Simulation summary

rev-vdW-DF2 predicts that HCOO adsorbed on the Ir(111) surface (remark: this method missed its lab check) has a formation energy referenced to gas-phase H$_{2}$O, CH$_{4}$ and H$_{2}$ of 1.11 eV. DFT-r2SCAN gives Ge-doped 4H-SiC (P6₃mc, 0.781% of Si sites substituted, 3.8×10²⁰ cm⁻³) (neutral impurity under periodic boundary conditions, hexagonal-layer site surrounded by 4 C, site-symmetry group 3m, cell held at the undoped r2SCAN lattice, without spin-orbit coupling) (remark: not checked against measurements; another form is close in energy, and other methods may prefer it) a root-mean-square matrix element for electron scattering by dopants, multiplied by the cell volume, at wavevector transfer 1.18 Å⁻¹ and 0.00 eV from the band edge of 4 eV Å³. PBE0-D3(BJ)/SMD//B3LYP-D4 with no outer waters predicts that the aqueous equilibrium [Ru(NH3)5(H2O)]³⁺ + NH3 ⇌ [Ru(NH3)6]³⁺ + H2O (remark: the same calculation in ωB97M-V/SMD missed its lab check; the method's mean absolute error on like measurements is 8.8 log units) has a log K for binding at 25 °C of 8.6. optB86b-vdW gives a 4-layer stack of InSe in AbbA BaaB AccA CaaC stacking (stacking listed bottom to top, anions in uppercase) (remark: not checked against measurements) an interlayer gap d between layers 1 and 2 from the bottom, measured between facing atomic planes of 3.073 Å, an interlayer gap d between layers 2 and 3 from the bottom, measured between facing atomic planes of 3.002 Å and an interlayer gap d between layers 3 and 4 from the bottom, measured between facing atomic planes of 3.073 Å. DFT-HSE06 gives near-interfacial nitrogen vacancy in the Al$_{2}$O$_{3}$/GaN(0001) system (d = 3.5 Å from interface 2 into GaN, (000$\bar{1}$) N-face of GaN abutting Al$_{2}$O$_{3}$, NN: 4 Ga) (remark: one site in one model) a net magnetic moment (spin only) in charge state 0 of 1 Bohr magnetons, a shortest Ga-Ga distance across the vacancy in charge state 0 of 2.88 Å and a peak single-atom spin from Hirshfeld population analysis, on Ga, in the 0 charge state of 0.18 Bohr magnetons. rev-vdW-DF2//r²SCAN+rVV10 gives the reaction Hf(NEtMe)4 → Hf(NEtMe)3* + NEtMe* (Hf(NEtMe)4 = tetrakis(ethylmethylamido)hafnium) on unpassivated a-Al$_{2}$O$_{3}$ slab without adsorbates (1.11 nm² of surface per supercell) (remark: not checked against measurements; one patch of a glass that a learned potential made) a reaction energy to the adsorbed products, relative to the separated reactants of -3.04 eV. rev-vdW-DF2 predicts that the elementary step *CH$_{2}$NCH → *CH$_{2}$NC + *H on the Ni/Si-terminated (010) facet of NiSi in the cell setting with b < a < c has a C-H bond length in the transition state (breaking bond) of 1.87 Å, a magnitude of the imaginary frequency at the transition state in the rigid-slab approximation of 571 cm-1, a net adsorbate charge at the transition state from Bader analysis of -2.04 e and a ΔZPE‡ (forward) of -0.15 eV. DD-PBE0 on r²SCAN+rVV10 geometries gives anatase TiO2 with 1 Ga for Ti and 1 Cl for O in 16 formula units (lowest arrangement found, stress-free, space group P1) (remark: not checked against measurements) a computed energy gap of 3.58 eV. r²SCAN+rVV10 on rescaled rev-vdW-DF2 geometries gives one germanium atom incorporated on the molybdenum sublattice of Mo$_{3}$Si at 2.4 Å below the silicon-terminated (110) face (remark: the same calculation in rev-vdW-DF2 missed its lab check on pure metals) an E$_{f}$(Ge_Mo) with respect to solid Ge and Mo of 1.85 eV and an energy of the impurity at this site relative to the same kind of site 4.1 Å deep (negative means more stable here) of 0.03 eV. DFT-PBEsol predicts that cluster of 4 Mo atoms on Ti(0001) (most stable of the structures adsorbed flat) (remark: the program warned about an electronic state; the slab's magnetism may be an artefact) has a closest Mo···Mo contact within the cluster of 2.47 Å, a shortest bond length to surface Ti of 2.44 Å, a net spin magnetization of the cluster by Hirshfeld partitioning of 0.0 Bohr magnetons and an adhesion energy of the cluster to the support, without cluster relaxation energy (positive = attractive) of 14.36 eV. HSE06-D3(BJ)//r²SCAN+rVV10 predicts that the reaction Ni(acac)* + F* → Ni vacancy + NiF(acac)(g) at a top Ni atom (originally bonded to 5 F) on NiF$_{2}$ surface with (110) orientation (periodic surface cell, 1.20 nm² in area) (remark: not checked against measurements) has an E$_{des}$ of the etch product of 4.96 eV. r²SCAN+rVV10 predicts that a free-standing (110) film of 8 cation layers cut from polar orthorhombic (Pca21) HfO2 (polar axis c, with 3 HCl taken up on each face per 36 Å² cell) (remark: not checked against measurements; some molecules are loosely bound and turn easily; sensitive to the arrangement of H) has an effective coordination number (ECoN) of cation layer 7 from the higher-vacuum-level surface of 6.6 and an effective coordination number (ECoN) of cation layer 8 from the higher-vacuum-level surface of 6.2. HSE06-D3(BJ)//r²SCAN+rVV10 predicts that the etch step (*Ge)2SiCl2 + Cl(g) → (*Ge)SiCl3 + *Ge• (Cl• breaking the Si-Ge back bond, from the Si side; once the site has reacted with 1 Cl2; Ge in place of two of the site's Si neighbours) on Si(100)-(2×1), with one Cl on each dimer atom (1.18 nm² cell) (remark: this method missed its lab check on barriers; includes the strain of a crowded layer; semilocal DFT tends to lower or remove radicals' barriers; the path was followed in a higher electronic state; the saddle may be that of another motion; without the halogen atom's spin-orbit coupling) has a ΔE$_{TS}$ (relative to the separated reactants) of -0.22 eV. DFT-PBEsol predicts that a single rhodium adatom at the B-type step edge, with its triangular microfacet, on ruthenium (0001) has an adsorption energy difference between the foot of the step and the terrace (step minus terrace, negative if the step is favored) of -0.768 eV. transition-state theory on r²SCAN+rVV10 gives one HF molecule in silicon oxycarbide (amorphous, 9 at% C, 0 at% H, model formula Si$_{42}$C$_{10}$O$_{64}$) (at the migration bottleneck of one glass model, inside a ring with 8 Si, 2 C and 6 O members, centred 1.92 Å from the nearest atom before gas insertion, tightest contact 1.54 Å from guest H to host O) (remark: not checked against measurements; the glass is a bond-switching model; may hold only below about 10^3 Pa; for the intact gas, which may also react with the glass; uncertain by an order of magnitude or more; a real film may be far more permeable) a log10 permeability coefficient (mol m⁻¹ s⁻¹ Pa⁻¹) for that cell at 25 °C, dilute gas of -38.5. optB88-vdW//rev-vdW-DF2 predicts that the reaction Si3H8* → SiH3SiHSiH3* + H* on Ru/Si-terminated CsCl-type RuSi(110) precovered with 1.2 dmbd per nm² (1.7 nm² cell, dmbd: 2,3-dimethylbutadiene) (remark: the same calculation in rev-vdW-DF2 missed its lab check on clean surfaces' barriers; the surface itself rearranges; the clean surface was searched harder than the layer; the clean surface's cell may differ in width) has a transition-state energy relative to that on the clean surface, both referenced to the gas phase of 0.30 eV.